First-principles data

* t-phase ZrO2 (space group P42/nmc) with 12.5 cation% Ti, clamped to the polar phase's (111) plane at 0% biaxial strain, in its own lowest orientation, one quasi-random Zr28Ti4O64 cell: DFT-PBEsol (remark: not checked against measurements; the tetragonal cell is distorted, and is tetragonal only on average) shortest lattice parameter of the pseudocubic cell 5.038 Å, median of the three pseudocubic lattice parameters 5.048 Å, maximum pseudocubic lattice parameter 5.235 Å
* SiO2 on Si0.75Ge0.25(001) strained to Si, Si dangling bond (backed by two Si and one Ge, a centre of the Pb family) near the interface, 0.9 Å into the Si0.75Ge0.25 from interface 1, total charge 0, reaction: Si• + H2O → Si-OH + H: HISS (remark: one path at one site in one model; the released atom ends up bonded, not free; not checked against measurements) energy of the initial state with respect to the neutral dangling bond plus free H2O -0.16 eV, ETS relative to neutral DB + H2O(g) 0.96 eV
* butanal adsorbed on TiN(111), with a full layer of NH in the places of the next N, coverage 1.08 per nm², intact: r²SCAN+rVV10 (remark: an idealized termination) shortest N-H···O hydrogen bond length, from surface H to acceptor O 2.26 Å
* intermediate local minimum on the potential energy surface for the gas-phase addition WO2Cl2 + BH3 → WH(O)(BH2O)Cl2, singlet, with both the old and the new bonds: ωB97X-D3(BJ) entropy with respect to the infinitely separated reactants (298 K, 1 bar) -145.0 J/(mol K), tungsten–boron interatomic distance for the additional bond joining the reactants 2.42 Å, Mayer bond index of the additional W–B bond joining the two reactants 0.28, sum of Hirshfeld atomic charges Σq over the fragment from reactant 1 0.08 e
* ZB AlN containing 66.7% gallium (cation basis), stress-free, one quasi-random Ga32Al16N48 cell: r²SCAN+rVV10 a 4.448 Å
* near-interface oxygen vacancy in a-HfO2/a-InGaZnO4, 0.7 Å into the amorphous InGaZnO4 from interface 1, at a site bonded to 1 Hf + 1 In + 1 Zn: TASK (remark: one site in one model; a metastable level in HSE06; the glass itself may hold the carrier; a nearby site is lower; a lower state of another sort isn't counted; a lower structure may be missing; the same calculation in HSE06 missed its lab check) +2/+1 trap level above the valence band edge of amorphous InGaZnO4 1.80 eV
* a-GaZnO (Ga:Zn = 1:1), O atom (neighbours Ga at 1.89 Å (which has 5 O), Ga at 1.89 Å (4 O), Ga at 2.00 Å (4 O); 3.71 Å from the defect) at an O vacancy holding two H (charge 0; as two H on metals; the missing O was bonded to 2 Ga and 1 Zn; nearest metals Ga at 1.8 Å, Zn at 1.9 Å, Ga at 2.2 Å, Zn at 3.2 Å and Ga at 3.2 Å): LAK on r²SCAN geometries (remark: such values missed their lab check; a learned potential made the glass) ¹⁷O C_Q 4.78 MHz, asymmetry parameter of the nuclear quadrupole interaction 0.32
* Li-Pt compound Li2Pt [P6/mmm], r2SCAN structure: HSE06 + Boltzmann transport with a constant mean free path (remark: the same calculation in r2SCAN missed its lab check; the lattice has imaginary phonons at 295 K in one or more functionals; a component's sign depends on the scattering that is assumed; so anisotropic that a polycrystal's value can lie far from the mean) ordinary Hall effect (OHE) coefficient in a weak a-axis magnetic field at 295 K (negative for electrons) -1.94 ×10⁻¹⁰ m³/C, ordinary weak-field Hall coefficient at 295 K with the field along the c axis (negative for electron-like carriers) -3.80 ×10⁻¹⁰ m³/C, ordinary Hall coefficient R0 in the weak-field limit at 295 K, averaged over directions (negative for electron-like carriers) -2.56 ×10⁻¹⁰ m³/C
* molybdenum (111) substrate carrying an adsorbed layer of atomic bromine, 1.2 nm² cell: rev-vdW-DF2 (remark: the surface itself rearranges) average formation energy per adsorbate with respect to Br2 gas, 12.5 adsorbates/nm² -1.73 eV
* AlCl3 on low-cristobalite SiO2(101) with OSiMe3 and OH densities of 2.4 and 2.4 per nm², respectively, coverage 0.61 per nm², intact: r²SCAN+rVV10 (remark: distant slab atoms move, so it may depend on the cell's size; one of several forms of this termination) Bader charge on the adsorbate (net, positive for electron loss) 0.03 e, ΔE_vac on adsorption 0.58 eV
* β-silicon nitride, C_Si-P_Si pair, charge +1, Cs symmetry, local vibrational mode: the 5th highest of 5, in a phonon gap: DFT (r2SCAN) normalized kinetic energy distribution (KED) weight in the mode for a neighboring N atom 1.54 Å away from the defect's P 0.24, fraction of the mode's kinetic energy on a nearby Si atom 0.20, mode kinetic energy fraction on the defect P 0.13, mode kinetic energy fraction on N at 1.69 Å from the defect P atom (higher value of 2 such neighbors) 0.07, fractional contribution to the mode's kinetic energy from the smaller contributor of 2 nitrogen atoms 1.69 Å from the defect's phosphorus 0.06, mode kinetic energy fraction on N at 1.41 Å from the defect C atom (higher value of 2 such neighbors) 0.02
* a-InGaZnO4 model prepared by cooling at 270 K/ps, O atom (bonded to 1 In and 2 Ga at 1.82 to 2.31 Å), defect-free, quenched sample 5: DFT (r2SCAN) (remark: such values missed their lab check; a learned potential made the glass) ¹⁷O C_Q -4.06 MHz, asymmetry parameter of the nuclear quadrupole interaction 0.89
* silicon (Si), C_Si-N_Si pair, charge 0, spin 1/2, about C3v symmetry, nucleus: N with 3 Si at 1.83 Å, part of the defect, 3.56 Å from the atom with the most spin: hybrid DFT (HSE06) (remark: sensitive to the k-mesh; rough, as it's sensitive to the k-mesh) isotropic hyperfine parameter A_iso of ¹⁴N 4.30 MHz, ¹⁴N anisotropic hyperfine constant b (A∥ = a + 2b) 0.18 MHz
* Zn and Ti co-doped wurtzite AlN (16.7% and 16.7% of cation sites, respectively), (0001) film at -1% biaxial strain, one quasi-random Al32Zn8Ti8N48 cell: DFT (LDA) (remark: not checked against measurements) c-axis longitudinal acoustic velocity with piezoelectric stiffening 9.17 km s⁻¹
* reaction InCl3(g) + e⁻ → InCl2⁻(g) + Cl(g): ωB97M-V//ωB97X-D3(BJ) (remark: not checked against measurements) thermodynamic threshold energy at 0 K 0.38 eV
* amorphous In-Ga-Zn oxide (In:Ga:Zn = 3:1:2), O atom (bonded to 2 Ga and 1 Zn; 3.63 Å from the defect) at interstitial H (charge -1; as a hydroxyl; nearest metals Zn at 2.2 Å, In at 2.5 Å, In at 2.7 Å, Ga at 3.3 Å and Ga at 3.3 Å): LAK on r²SCAN geometries (remark: such values missed their lab check; a learned potential made the glass; the structure isn't a minimum in HSE06; it may ionize in a larger cell; metals trap two of the electrons, and in HSE06 such forms are almost never as stable as charge +1; includes a lasting rearrangement of the glass; the sign means little, as η is near 1) ¹⁷O C_Q 5.75 MHz